Relaxed structures from a DFT study of CoCp2 adsorbed on bare bixbyite Y2O3(111)

They can include metastable forms and reference structures, such as a clean host or a free molecule. Learned potentials proposed many of the starting structures, and made any amorphous part.

A slab (C10CoH10O72Y48, net moment 1 μB), relaxed in r2SCAN+rVV10 with the first 40 atoms held:
141
Lattice="14.9658 0 0 -7.4829 12.9608 0 0 0 29" pbc="T T F"
O -0.028 6.558 5
O -1.793 9.699 5
O 1.81 9.658 5.001
O 3.585 6.307 5.317
O -3.818 6.697 5.316
O 0.222 12.912 5.317
O 9.199 3.11 5.449
O 7.665 6.412 5.45
O 10.955 0.029 5.457
O 5.573 3.434 5.451
O 2.027 3.454 5.459
O 9.457 9.473 5.458
Y 7.277 2.026 5.811
Y 9.565 5.29 5.811
Y 5.596 5.64 5.811
Y -0.003 8.639 5.75
Y -1.866 5.791 5.893
Y 3.393 8.45 5.894
Y -1.538 11.675 5.894
Y 11.103 2.109 6.04
Y 3.754 2.286 6.041
Y 1.62 5.535 6.039
Y 7.582 8.562 6.041
Y -3.504 8.785 6.039
Y 1.873 11.597 6.039
Y 0.318 2.337 6.259
Y -5.621 11.512 6.259
Y 5.294 12.068 6.259
O 1.976 0.774 6.368
O 13.301 1.325 6.368
O 7.161 10.857 6.368
O 5.379 0.816 6.641
O 11.563 4.25 6.64
O 5.496 7.889 6.642
O -0.355 4.382 6.806
O 3.86 10.463 6.805
O -3.515 11.072 6.805
O -1.696 7.598 7.076
O 1.743 7.694 7.076
O -0.058 10.624 7.076
O 7.548 2.294 7.97
O 5.675 5.278 7.976
O 9.208 5.403 7.975
O 11.003 1.9 8.212
O 3.623 2.485 8.211
O 7.817 8.572 8.211
O 0.28 2.105 8.448
O 1.999 5.136 8.364
O -4.055 8.652 8.353
O -5.806 11.65 8.438
O 2.044 12.133 8.354
O 5.511 12.153 8.439
Y 2.14 0.881 8.819
Y 5.592 1.332 8.817
Y 11.013 4.158 8.808
Y 5.846 7.45 8.803
Y 7.169 10.668 8.81
Y 13.121 1.396 8.869
Y -0.003 4.323 9.022
Y 7.477 4.318 9.01
Y -3.739 10.799 9.007
Y 3.729 10.806 9.032
Y 9.104 1.18 9.207
Y 3.942 4.478 9.216
Y 1.827 7.255 9.212
Y 9.384 7.294 9.216
Y -2.142 7.761 9.197
Y 0.311 10.928 9.212
O -0.289 6.535 9.607
O 2.006 9.453 9.635
O -1.702 9.941 9.569
O -2.015 3.496 9.699
O 5.454 9.46 9.679
O -3.446 12.948 9.677
O 7.158 0.069 9.814
O 11.335 6.15 9.82
O 3.96 6.739 9.818
O 5.749 3.242 10.047
O 9.277 3.378 10.044
O 7.403 6.36 10.053
O 7.518 10.99 10.949
O 13.168 0.901 11.016
O 1.687 1.051 10.952
O 0.346 4.26 11.239
O -3.974 10.537 11.219
O 9.496 0.774 11.343
O 3.668 11.145 11.264
O 3.394 4.382 11.385
O 9.578 7.827 11.385
O 0.283 10.719 11.541
O 1.657 7.34 11.718
O -1.989 7.864 11.667
Y -0.321 6.311 11.786
Y -1.855 10.089 11.751
Y 2.187 9.584 11.871
Y 5.609 9.967 11.936
Y 7.445 0.041 12.044
Y -1.641 3.101 12.002
Y 11.208 6.354 11.991
Y 3.843 6.521 11.987
Y -3.955 12.82 11.982
Y 1.867 2.861 12.14
Y 9.026 9.929 12.1
Y 0.028 0.039 12.202
Y 9.35 3.009 12.208
Y 5.404 3.342 12.213
Y 7.68 6.61 12.215
Y 11.447 0.195 12.258
O 4.056 8.59 12.544
O 7.296 2.224 12.557
O -2.034 5.186 12.582
O 9.377 5.215 12.583
O 5.76 5.526 12.585
O -1.964 12.127 12.563
O 3.809 1.943 12.719
O 11.361 2.361 12.732
O 7.268 8.702 12.726
O 0.027 2.069 13.035
O -5.696 11.909 13.012
O 5.718 11.931 13.136
H 0.439 10.194 14.44
C 1.212 10.95 14.52
C 0.986 12.356 14.528
H 0.013 12.834 14.61
C 9.701 0.028 14.735
C 2.57 10.716 14.729
H 3.055 9.753 14.824
C 3.227 11.984 14.846
H 9.857 1.081 14.93
H 8.238 11.414 14.853
Co 5.469 11.696 14.949
H 6.725 9.185 15.102
C 7.398 11.282 15.526
H 3.992 12.235 15.631
C 6.596 10.095 15.671
C 6.882 12.286 16.395
H 14.745 0.33 16.5
C 5.572 10.384 16.59
H 4.77 9.726 16.887
C 5.738 11.748 17.023
H 5.089 12.268 17.713

A slab (C10CoH10O72Y48, net moment 1 μB), relaxed in r2SCAN+rVV10 with the first 40 atoms held:
141
Lattice="14.9658 0 0 -7.4829 12.9608 0 0 0 29" pbc="T T F"
O -0.028 6.558 5
O -1.793 9.699 5
O 1.81 9.658 5.001
O 3.585 6.307 5.317
O -3.818 6.697 5.316
O 0.222 12.912 5.317
O 9.199 3.11 5.449
O 7.665 6.412 5.45
O 10.955 0.029 5.457
O 5.573 3.434 5.451
O 2.027 3.454 5.459
O 9.457 9.473 5.458
Y 7.277 2.026 5.811
Y 9.565 5.29 5.811
Y 5.596 5.64 5.811
Y -0.003 8.639 5.75
Y -1.866 5.791 5.893
Y 3.393 8.45 5.894
Y -1.538 11.675 5.894
Y 11.103 2.109 6.04
Y 3.754 2.286 6.041
Y 1.62 5.535 6.039
Y 7.582 8.562 6.041
Y -3.504 8.785 6.039
Y 1.873 11.597 6.039
Y 0.318 2.337 6.259
Y -5.621 11.512 6.259
Y 5.294 12.068 6.259
O 1.976 0.774 6.368
O 13.301 1.325 6.368
O 7.161 10.857 6.368
O 5.379 0.816 6.641
O 11.563 4.25 6.64
O 5.496 7.889 6.642
O -0.355 4.382 6.806
O 3.86 10.463 6.805
O -3.515 11.072 6.805
O -1.696 7.598 7.076
O 1.743 7.694 7.076
O -0.058 10.624 7.076
O 7.556 2.279 7.977
O 5.688 5.274 7.975
O 9.21 5.403 7.979
O 10.994 1.898 8.212
O 3.626 2.48 8.213
O 7.819 8.573 8.216
O 0.289 2.11 8.44
O 2.003 5.126 8.355
O -4.045 8.654 8.363
O -5.802 11.649 8.441
O 2.033 12.137 8.357
O 5.506 12.156 8.438
Y 2.135 0.878 8.84
Y 5.577 1.337 8.807
Y 13.135 1.411 8.827
Y 11.01 4.161 8.807
Y 5.844 7.453 8.815
Y 7.171 10.667 8.835
Y -0.006 4.328 9.018
Y 7.481 4.319 9.012
Y -3.743 10.797 9.02
Y 3.739 10.799 9.014
Y 9.108 1.18 9.224
Y 3.949 4.481 9.213
Y 1.826 7.223 9.209
Y 9.384 7.3 9.226
Y -2.131 7.753 9.206
Y 0.307 10.928 9.198
O -0.299 6.519 9.611
O 1.974 9.451 9.582
O -1.684 9.943 9.603
O -2.018 3.505 9.674
O 5.445 9.464 9.68
O -3.44 12.945 9.685
O 7.14 0.061 9.821
O 11.336 6.151 9.824
O 3.965 6.731 9.827
O 5.761 3.233 10.05
O 9.282 3.364 10.057
O 7.406 6.352 10.059
O 13.215 0.939 10.956
O 1.691 1.041 10.97
O 7.534 10.97 10.964
O 0.337 4.245 11.227
O -3.975 10.528 11.236
O 3.622 11.13 11.229
O 9.461 0.746 11.394
O 3.403 4.362 11.36
O 9.579 7.819 11.398
O 1.664 7.329 11.602
O -1.974 7.857 11.699
O 0.316 10.739 11.675
Y -0.301 6.287 11.821
Y 2.183 9.523 11.761
Y -1.867 10.082 11.78
Y 7.376 0.073 11.992
Y -1.637 3.097 11.974
Y 11.209 6.349 11.994
Y 3.816 6.504 12.026
Y 5.598 9.992 11.997
Y -3.988 12.817 12.003
Y 11.565 0.181 12.136
Y 1.859 2.868 12.14
Y 9.013 9.92 12.142
Y 9.361 2.996 12.222
Y 5.391 3.347 12.21
Y 7.676 6.606 12.222
Y 7.479 12.959 12.283
O 7.292 2.223 12.591
O -2.04 5.168 12.592
O 9.384 5.203 12.596
O 5.752 5.518 12.605
O 3.998 8.6 12.591
O -1.982 12.123 12.588
O 11.371 2.324 12.722
O 7.254 8.682 12.731
O 3.806 1.946 12.751
O 0.006 2.078 13.048
O -5.699 11.897 13.045
O 5.664 11.936 13.039
H 0.284 3.902 14.453
H 2.978 3.712 14.575
C 2.406 4.634 14.606
C 0.963 4.741 14.566
C 0.619 6.117 14.675
C 2.943 5.939 14.774
H -0.39 6.499 14.764
H 3.986 6.191 14.912
C 1.833 6.839 14.906
H 1.923 7.899 15.09
Co 1.682 5.403 16.372
H 0.132 3.417 17.62
H 2.811 3.193 17.737
C 0.816 4.225 17.833
C 2.254 4.103 17.898
C 0.469 5.566 18.1
H -0.526 5.98 18.107
C 2.788 5.374 18.173
H 3.833 5.629 18.249
C 1.689 6.296 18.219
H 1.774 7.361 18.377

A slab (C10CoH10O72Y48, net moment 1 μB), relaxed in r2SCAN+rVV10 with the first 40 atoms held:
141
Lattice="14.9658 0 0 -7.4829 12.9608 0 0 0 29" pbc="T T F"
O -0.028 6.558 5
O -1.793 9.699 5
O 1.81 9.658 5.001
O 3.585 6.307 5.317
O -3.818 6.697 5.316
O 0.222 12.912 5.317
O 9.199 3.11 5.449
O 7.665 6.412 5.45
O 10.955 0.029 5.457
O 5.573 3.434 5.451
O 2.027 3.454 5.459
O 9.457 9.473 5.458
Y 7.277 2.026 5.811
Y 9.565 5.29 5.811
Y 5.596 5.64 5.811
Y -0.003 8.639 5.75
Y -1.866 5.791 5.893
Y 3.393 8.45 5.894
Y -1.538 11.675 5.894
Y 11.103 2.109 6.04
Y 3.754 2.286 6.041
Y 1.62 5.535 6.039
Y 7.582 8.562 6.041
Y -3.504 8.785 6.039
Y 1.873 11.597 6.039
Y 0.318 2.337 6.259
Y -5.621 11.512 6.259
Y 5.294 12.068 6.259
O 1.976 0.774 6.368
O 13.301 1.325 6.368
O 7.161 10.857 6.368
O 5.379 0.816 6.641
O 11.563 4.25 6.64
O 5.496 7.889 6.642
O -0.355 4.382 6.806
O 3.86 10.463 6.805
O -3.515 11.072 6.805
O -1.696 7.598 7.076
O 1.743 7.694 7.076
O -0.058 10.624 7.076
O 7.556 2.279 7.977
O 5.687 5.274 7.975
O 9.21 5.403 7.979
O 10.994 1.898 8.213
O 3.626 2.48 8.213
O 7.819 8.574 8.216
O 0.289 2.111 8.44
O 2.003 5.126 8.355
O -4.045 8.654 8.363
O -5.802 11.65 8.442
O 2.033 12.138 8.356
O 5.506 12.157 8.438
Y 2.134 0.878 8.841
Y 5.577 1.338 8.807
Y 13.135 1.411 8.828
Y 11.01 4.161 8.807
Y 5.844 7.453 8.815
Y 7.171 10.667 8.835
Y -0.006 4.328 9.018
Y 7.481 4.319 9.013
Y -3.744 10.798 9.02
Y 3.739 10.8 9.014
Y 9.108 1.181 9.224
Y 3.949 4.481 9.214
Y 1.826 7.224 9.208
Y 9.384 7.3 9.226
Y -2.131 7.754 9.206
Y 0.306 10.929 9.197
O -0.299 6.52 9.61
O 1.974 9.452 9.581
O -1.685 9.943 9.603
O -2.017 3.505 9.674
O 5.444 9.464 9.681
O -3.44 12.946 9.686
O 7.14 0.062 9.821
O 11.336 6.152 9.824
O 3.966 6.732 9.826
O 5.761 3.233 10.051
O 9.282 3.364 10.057
O 7.406 6.353 10.059
O 13.216 0.94 10.956
O 1.69 1.042 10.971
O 7.533 10.972 10.964
O 0.338 4.247 11.227
O -3.976 10.529 11.235
O 3.622 11.131 11.229
O 9.461 0.746 11.395
O 3.404 4.363 11.361
O 9.579 7.819 11.398
O 1.665 7.33 11.598
O -1.974 7.858 11.698
O 0.316 10.739 11.675
Y -0.301 6.289 11.82
Y 2.182 9.524 11.759
Y -1.868 10.083 11.78
Y 7.376 0.073 11.992
Y -1.637 3.098 11.974
Y 11.21 6.35 11.994
Y 3.818 6.506 12.024
Y 5.598 9.993 11.998
Y -3.989 12.819 12.003
Y 11.565 0.182 12.136
Y 1.857 2.871 12.144
Y 9.013 9.921 12.142
Y 9.361 2.996 12.222
Y 5.39 3.347 12.212
Y 7.676 6.606 12.222
Y 14.963 0 12.284
O 7.292 2.223 12.591
O -2.039 5.17 12.591
O 9.384 5.204 12.596
O 5.753 5.519 12.605
O 3.996 8.601 12.594
O -1.982 12.124 12.587
O 11.371 2.325 12.722
O 7.254 8.682 12.73
O 3.804 1.947 12.753
O 0.006 2.082 13.05
O -5.699 11.897 13.045
O 5.664 11.937 13.04
H 0.161 4.003 14.508
H 2.835 3.643 14.629
C 2.323 4.6 14.63
C 0.891 4.799 14.594
C 0.639 6.197 14.666
C 2.946 5.871 14.751
H -0.341 6.649 14.752
H 4.006 6.056 14.873
C 1.899 6.846 14.864
H 2.063 7.903 15.009
Co 1.671 5.473 16.376
H -0.135 3.786 17.735
H 2.483 3.167 17.786
C 2.074 4.155 17.928
C 0.668 4.487 17.901
C 0.538 5.872 18.117
H -0.381 6.436 18.13
C 2.804 5.336 18.16
H 3.877 5.43 18.207
C 1.862 6.413 18.188
H 2.108 7.458 18.305

A slab (C10CoH10O72Y48, net moment 1 μB), relaxed in r2SCAN+rVV10 with the first 40 atoms held:
141
Lattice="14.9658 0 0 -7.4829 12.9608 0 0 0 29" pbc="T T F"
O -0.028 6.558 5
O -1.793 9.699 5
O 1.81 9.658 5.001
O 3.585 6.307 5.317
O -3.818 6.697 5.316
O 0.222 12.912 5.317
O 9.199 3.11 5.449
O 7.665 6.412 5.45
O 10.955 0.029 5.457
O 5.573 3.434 5.451
O 2.027 3.454 5.459
O 9.457 9.473 5.458
Y 7.277 2.026 5.811
Y 9.565 5.29 5.811
Y 5.596 5.64 5.811
Y -0.003 8.639 5.75
Y -1.866 5.791 5.893
Y 3.393 8.45 5.894
Y -1.538 11.675 5.894
Y 11.103 2.109 6.04
Y 3.754 2.286 6.041
Y 1.62 5.535 6.039
Y 7.582 8.562 6.041
Y -3.504 8.785 6.039
Y 1.873 11.597 6.039
Y 0.318 2.337 6.259
Y -5.621 11.512 6.259
Y 5.294 12.068 6.259
O 1.976 0.774 6.368
O 13.301 1.325 6.368
O 7.161 10.857 6.368
O 5.379 0.816 6.641
O 11.563 4.25 6.64
O 5.496 7.889 6.642
O -0.355 4.382 6.806
O 3.86 10.463 6.805
O -3.515 11.072 6.805
O -1.696 7.598 7.076
O 1.743 7.694 7.076
O -0.058 10.624 7.076
O 7.556 2.279 7.977
O 5.687 5.274 7.975
O 9.21 5.403 7.979
O 10.994 1.898 8.213
O 3.626 2.48 8.213
O 7.819 8.574 8.216
O 0.289 2.11 8.44
O 2.003 5.126 8.355
O -4.045 8.654 8.363
O -5.802 11.65 8.442
O 2.033 12.138 8.356
O 5.506 12.157 8.438
Y 2.134 0.879 8.841
Y 5.577 1.338 8.807
Y 13.135 1.412 8.828
Y 11.011 4.161 8.807
Y 5.844 7.454 8.815
Y 7.171 10.667 8.835
Y -0.006 4.328 9.018
Y 7.481 4.319 9.012
Y -3.743 10.798 9.02
Y 3.739 10.8 9.014
Y 9.109 1.181 9.224
Y 3.949 4.481 9.213
Y 1.826 7.224 9.208
Y 9.384 7.3 9.226
Y -2.131 7.754 9.206
Y 0.307 10.929 9.197
O -0.299 6.52 9.61
O 1.974 9.452 9.582
O -1.684 9.944 9.603
O -2.017 3.506 9.675
O 5.445 9.465 9.68
O -3.44 12.946 9.686
O 7.14 0.062 9.822
O 11.336 6.152 9.824
O 3.965 6.732 9.825
O 5.761 3.233 10.05
O 9.282 3.365 10.057
O 7.406 6.353 10.059
O 13.217 0.94 10.957
O 1.692 1.044 10.972
O 7.534 10.973 10.964
O 0.338 4.246 11.228
O -3.975 10.53 11.236
O 3.622 11.131 11.229
O 9.462 0.746 11.394
O 3.404 4.363 11.361
O 9.579 7.82 11.397
O 1.664 7.33 11.599
O -1.975 7.858 11.698
O 0.317 10.739 11.676
Y -0.302 6.288 11.819
Y 2.183 9.524 11.76
Y -1.867 10.083 11.78
Y 7.377 0.074 11.992
Y -1.636 3.098 11.976
Y 11.208 6.35 11.993
Y 3.816 6.506 12.024
Y 5.599 9.994 11.996
Y -3.987 12.819 12.004
Y 11.566 0.183 12.136
Y 1.86 2.87 12.145
Y 9.014 9.922 12.142
Y 9.361 2.997 12.222
Y 5.392 3.349 12.211
Y 7.675 6.607 12.222
Y 14.963 0 12.284
O 7.293 2.224 12.591
O -2.041 5.169 12.59
O 9.383 5.204 12.595
O 5.751 5.52 12.605
O 3.999 8.601 12.589
O -1.981 12.125 12.588
O 11.372 2.325 12.723
O 7.254 8.683 12.731
O 3.806 1.949 12.754
O -5.698 11.898 13.045
O 5.665 11.938 13.04
O 0.007 2.081 13.052
H 0.329 3.896 14.47
H 3.029 3.822 14.592
C 2.42 4.72 14.611
C 0.975 4.762 14.572
C 0.57 6.125 14.66
H -0.456 6.461 14.743
C 2.898 6.049 14.763
H 3.929 6.351 14.899
C 1.75 6.902 14.879
H 1.793 7.968 15.046
Co 1.661 5.489 16.368
H 0.316 3.386 17.65
H 3.002 3.447 17.816
C 0.909 4.266 17.848
C 2.349 4.297 17.942
C 0.417 5.571 18.078
H -0.617 5.877 18.062
C 2.741 5.625 18.176
C 1.549 6.428 18.19
H 3.751 5.994 18.256
H 1.519 7.5 18.32

A slab (C10CoH10O72Y48, net moment 1 μB), relaxed in r2SCAN+rVV10 with the first 40 atoms held:
141
Lattice="14.9658 0 0 -7.4829 12.9608 0 0 0 29" pbc="T T F"
O -0.028 6.558 5
O -1.793 9.699 5
O 1.81 9.658 5.001
O 3.585 6.307 5.317
O -3.818 6.697 5.316
O 0.222 12.912 5.317
O 9.199 3.11 5.449
O 7.665 6.412 5.45
O 10.955 0.029 5.457
O 5.573 3.434 5.451
O 2.027 3.454 5.459
O 9.457 9.473 5.458
Y 7.277 2.026 5.811
Y 9.565 5.29 5.811
Y 5.596 5.64 5.811
Y -0.003 8.639 5.75
Y -1.866 5.791 5.893
Y 3.393 8.45 5.894
Y -1.538 11.675 5.894
Y 11.103 2.109 6.04
Y 3.754 2.286 6.041
Y 1.62 5.535 6.039
Y 7.582 8.562 6.041
Y -3.504 8.785 6.039
Y 1.873 11.597 6.039
Y 0.318 2.337 6.259
Y -5.621 11.512 6.259
Y 5.294 12.068 6.259
O 1.976 0.774 6.368
O 13.301 1.325 6.368
O 7.161 10.857 6.368
O 5.379 0.816 6.641
O 11.563 4.25 6.64
O 5.496 7.889 6.642
O -0.355 4.382 6.806
O 3.86 10.463 6.805
O -3.515 11.072 6.805
O -1.696 7.598 7.076
O 1.743 7.694 7.076
O -0.058 10.624 7.076
O 7.557 2.278 7.977
O 5.688 5.273 7.975
O 9.209 5.4 7.977
O 10.996 1.897 8.213
O 3.626 2.479 8.213
O 7.817 8.576 8.214
O 0.289 2.111 8.44
O 2.004 5.127 8.357
O -4.048 8.655 8.358
O -5.804 11.651 8.441
O 2.033 12.136 8.357
O 5.505 12.157 8.439
Y 2.134 0.878 8.842
Y 5.578 1.336 8.809
Y 13.136 1.412 8.83
Y 11.012 4.16 8.806
Y 5.847 7.454 8.811
Y 7.169 10.668 8.837
Y -0.002 4.325 9.023
Y 7.481 4.317 9.015
Y -3.746 10.798 9.018
Y 3.738 10.798 9.016
Y 9.11 1.18 9.224
Y 3.951 4.476 9.212
Y 1.823 7.223 9.209
Y 9.38 7.3 9.219
Y -2.138 7.758 9.202
Y 0.307 10.928 9.198
O -0.304 6.521 9.609
O 1.973 9.449 9.585
O -1.687 9.948 9.6
O -2.013 3.507 9.677
O 5.444 9.462 9.683
O -3.442 12.943 9.681
O 7.142 0.061 9.823
O 11.33 6.153 9.816
O 3.968 6.734 9.822
O 5.762 3.23 10.052
O 9.285 3.363 10.058
O 7.408 6.354 10.054
O 13.218 0.943 10.959
O 1.689 1.044 10.972
O 7.53 10.973 10.965
O 0.347 4.258 11.242
O -3.979 10.527 11.232
O 3.621 11.127 11.233
O 9.466 0.746 11.394
O 3.407 4.365 11.359
O 9.574 7.822 11.39
O 1.659 7.327 11.606
O -1.992 7.862 11.671
O 0.315 10.735 11.676
Y -0.327 6.304 11.81
Y 2.179 9.52 11.766
Y -1.872 10.088 11.777
Y 7.379 0.073 11.994
Y -1.627 3.098 11.981
Y 11.194 6.353 11.983
Y 3.851 6.504 12.003
Y 5.596 9.993 12
Y -3.988 12.813 11.997
Y 11.567 0.183 12.138
Y 9.011 9.922 12.144
Y 1.876 2.857 12.161
Y 9.366 2.995 12.223
Y 5.396 3.343 12.218
Y 7.679 6.609 12.22
Y 14.964 -0.001 12.285
O 7.298 2.222 12.589
O -2.055 5.172 12.574
O 9.382 5.203 12.592
O 5.762 5.522 12.576
O 3.994 8.595 12.603
O -1.98 12.125 12.579
O 3.818 1.935 12.723
O 11.377 2.325 12.728
O 7.251 8.683 12.726
O -5.7 11.897 13.041
O 5.665 11.937 13.04
O 0.014 2.081 13.055
H 1.637 5.383 13.057
H -1.225 7.703 13.892
C 1.838 5.342 14.119
H 3.003 7.237 14.509
H 0.708 3.522 14.783
C 2.56 6.315 14.876
C -0.973 7.4 14.902
C 1.351 4.36 15.037
H -1.994 5.438 15.087
C -1.418 6.223 15.555
Co 0.651 6.213 15.619
H 0.386 9.025 15.63
C -0.146 8.105 15.825
C 2.64 5.844 16.231
C 1.907 4.65 16.326
C -0.976 6.274 16.924
H 3.137 6.359 17.038
C -0.211 7.442 17.096
H 1.727 4.079 17.223
H -1.168 5.52 17.671
H 0.301 7.75 17.994

A slab (C10CoH10O72Y48, net moment 1 μB), relaxed in r2SCAN+rVV10 with the first 40 atoms held:
141
Lattice="14.9658 0 0 -7.4829 12.9608 0 0 0 29" pbc="T T F"
O -0.028 6.558 5
O -1.793 9.699 5
O 1.81 9.658 5.001
O 3.585 6.307 5.317
O -3.818 6.697 5.316
O 0.222 12.912 5.317
O 9.199 3.11 5.449
O 7.665 6.412 5.45
O 10.955 0.029 5.457
O 5.573 3.434 5.451
O 2.027 3.454 5.459
O 9.457 9.473 5.458
Y 7.277 2.026 5.811
Y 9.565 5.29 5.811
Y 5.596 5.64 5.811
Y -0.003 8.639 5.75
Y -1.866 5.791 5.893
Y 3.393 8.45 5.894
Y -1.538 11.675 5.894
Y 11.103 2.109 6.04
Y 3.754 2.286 6.041
Y 1.62 5.535 6.039
Y 7.582 8.562 6.041
Y -3.504 8.785 6.039
Y 1.873 11.597 6.039
Y 0.318 2.337 6.259
Y -5.621 11.512 6.259
Y 5.294 12.068 6.259
O 1.976 0.774 6.368
O 13.301 1.325 6.368
O 7.161 10.857 6.368
O 5.379 0.816 6.641
O 11.563 4.25 6.64
O 5.496 7.889 6.642
O -0.355 4.382 6.806
O 3.86 10.463 6.805
O -3.515 11.072 6.805
O -1.696 7.598 7.076
O 1.743 7.694 7.076
O -0.058 10.624 7.076
O 7.556 2.279 7.977
O 5.687 5.274 7.975
O 9.21 5.403 7.979
O 10.994 1.898 8.213
O 3.626 2.48 8.213
O 7.819 8.574 8.216
O 0.289 2.11 8.44
O 2.003 5.126 8.355
O -4.045 8.654 8.363
O -5.802 11.65 8.442
O 2.033 12.138 8.356
O 5.506 12.157 8.438
Y 2.134 0.878 8.841
Y 5.577 1.338 8.807
Y 13.135 1.411 8.828
Y 11.01 4.161 8.807
Y 5.844 7.453 8.815
Y 7.171 10.667 8.835
Y -0.006 4.328 9.018
Y 7.481 4.319 9.013
Y -3.743 10.798 9.02
Y 3.739 10.8 9.014
Y 9.108 1.181 9.224
Y 3.949 4.481 9.213
Y 1.826 7.224 9.208
Y 9.384 7.3 9.226
Y -2.131 7.754 9.206
Y 0.306 10.929 9.197
O -0.299 6.52 9.61
O 1.974 9.452 9.582
O -1.685 9.943 9.603
O -2.018 3.505 9.674
O 5.445 9.464 9.681
O -3.44 12.946 9.686
O 7.14 0.062 9.821
O 11.336 6.152 9.824
O 3.966 6.732 9.826
O 5.761 3.233 10.05
O 9.282 3.364 10.057
O 7.406 6.353 10.059
O 13.216 0.94 10.956
O 1.691 1.042 10.971
O 7.533 10.972 10.964
O 0.337 4.246 11.227
O -3.976 10.529 11.236
O 3.622 11.131 11.229
O 9.461 0.746 11.395
O 3.404 4.363 11.361
O 9.579 7.82 11.398
O 1.664 7.33 11.599
O -1.975 7.858 11.698
O 0.316 10.739 11.675
Y -0.301 6.288 11.82
Y 2.182 9.524 11.76
Y -1.868 10.083 11.78
Y 7.376 0.073 11.992
Y -1.637 3.098 11.974
Y 11.209 6.35 11.994
Y 3.817 6.506 12.024
Y 5.598 9.993 11.997
Y -3.988 12.819 12.003
Y 11.565 0.182 12.136
Y 1.858 2.87 12.144
Y 9.013 9.921 12.142
Y 9.361 2.996 12.222
Y 5.39 3.348 12.212
Y 7.676 6.606 12.222
Y 14.963 -0.001 12.284
O 7.292 2.223 12.591
O -2.04 5.169 12.591
O 9.384 5.204 12.596
O 5.752 5.519 12.605
O 3.997 8.601 12.593
O -1.982 12.124 12.588
O 11.371 2.325 12.722
O 7.254 8.682 12.73
O 3.805 1.947 12.753
O 0.006 2.08 13.05
O -5.699 11.898 13.045
O 5.664 11.937 13.04
H 0.219 3.949 14.484
H 2.905 3.687 14.607
C 2.358 4.625 14.619
C 0.919 4.77 14.58
C 0.614 6.157 14.665
C 2.931 5.918 14.757
H -0.384 6.57 14.751
H 3.982 6.144 14.889
C 1.848 6.851 14.875
H 1.969 7.912 15.034
Co 1.662 5.452 16.371
H 0.29 3.368 17.651
H 2.975 3.399 17.83
C 0.892 4.242 17.85
C 2.331 4.256 17.952
C 0.411 5.553 18.079
H -0.62 5.867 18.057
C 2.735 5.58 18.181
C 1.551 6.397 18.191
H 3.749 5.938 18.264
H 1.533 7.469 18.319
